{"formula": "trigonal In3Ga5Se5S3", "sg": "P3m1", "case": "at 0.5 GPa", "xc": "HSE06+D3", "theoretical VBM–CBM gap [eV]": 1.70}
{"formula": "orthorhombic CClF3", "sg": "Cmc2_1", "case": "at 3 GPa", "xc": "M06", "theoretical VBM–CBM gap [eV]": 9.16}
{"formula": "tetragonal NbW6Al", "sg": "P4/mmm", "xc": "LDA", "theoretical VBM–CBM gap [eV]": 0.00}
{"formula": "triclinic AlTaO4", "sg": "P1", "xc": "revPBE0", "theoretical VBM–CBM gap [eV]": 5.29}
{"formula": "PtNi7", "sg": "P-6m2", "case": "+1.5% uniaxial strain along [11-20], other dimensions held", "xc": "PBEsol+DMFT", "theoretical VBM–CBM gap [eV]": 0.00}
{"formula": "Y4Rh2Co2BC", "sg": "I4/mmm", "case": "-1.5% uniaxial strain along [001], other dimensions held", "xc": "HSE", "theoretical VBM–CBM gap [eV]": 0.00}
{"formula": "monoclinic MoPd6Au2", "sg": "C2/m", "xc": "HSE", "theoretical VBM–CBM gap [eV]": 0.00}
{"formula": "CeNi2In", "sg": "Fm-3m", "case": "on the lattice of CeAu2In", "xc": "PBEsol+SOC", "theoretical VBM–CBM gap [eV]": 0.00}
{"formula": "trigonal Sn3S2Se2Te2", "sg": "P3m1", "case": "on the lattice of Pt3S2Se2Te2", "xc": "TASK", "theoretical VBM–CBM gap [eV]": 0.00}
{"formula": "K2LiBi", "sg": "Cmcm", "xc": "HSE", "theoretical VBM–CBM gap [eV]": 0.81}
{"formula": "orthorhombic YPtNi3Pd", "sg": "Imma", "xc": "HSE", "theoretical VBM–CBM gap [eV]": 0.00}
{"formula": "SrAg2Sn2", "sg": "P4/nmm", "xc": "HSE", "theoretical VBM–CBM gap [eV]": 0.00}
{"formula": "hexagonal Ti6Al3C2N", "sg": "P6_322", "xc": "MGGAC", "theoretical VBM–CBM gap [eV]": 0.00}
{"formula": "PdSiSe3", "sg": "C2/m", "xc": "HSE", "theoretical VBM–CBM gap [eV]": 1.85}
{"formula": "tetragonal CHN", "case": "at 0.5 GPa", "xc": "rVV10", "theoretical VBM–CBM gap [eV]": 6.19}
{"formula": "tetragonal CoAg2AuIn2", "sg": "P-4m2", "xc": "GGA-PBEsol", "theoretical VBM–CBM gap [eV]": 0.00}